monoclinic Sr3PtHf2O9 (P2_1/c, #14) by HSE06 hybrid DFT -> calculated Eg^dir 4.27 eV, crystal density 8.09 g/cm3, energy above the convex hull of competing phases -1 meV/atom
orthorhombic SrSi4O9 (Ama2, #40) by r2SCAN meta-GGA -> calculated electronic band gap 5.41 eV
tetragonal Rh2HfIn (I4/mmm, #139), (1 0 0) facet by r2SCAN meta-GGA -> E_vac − EF 4.24 eV
tetragonal TiNbRh2 (I4/mmm, #139), (1 1 2) facet by r2SCAN meta-GGA -> E_vac − EF 4.28 eV